Calculated properties

crystal & case & functional & remark & t(E_pot,max) [fs] & displacement of the primary knock-on atom from its lattice site at maximum potential energy [Å] & Hf–Hf distance of closest approach in the simulation cell [Å] & minimum Hf–O distance reached in the cell [Å] & O–O distance of closest approach in the simulation cell [Å] \\
\hline
HfO2 & O primary knock-on atom (PKA), monoclinic baddeleyite structure, axes a < b < c, β = 99°, bonded to 3 Hf, 192-atom cell at 0 K, kicked along [0.28 -0.91 -1], 45° from pointing at a bonded neighbour, on a line that passes 0.3 Å from the O atom 2.5 Å ahead, one trajectory after a recoil of 39.1 eV & r2SCAN molecular dynamics & the pseudopotentials are a few % off in the closest collision & 15.3 & 2.13 & 2.75 & 1.29 & 1.01 \\